DFT results

Formula  Space group  Functional  E_f [eV atom⁻¹]
Al1 In3 N1 Sb3  Cm  PET-OMat-S (machine-learned potential)  -0.1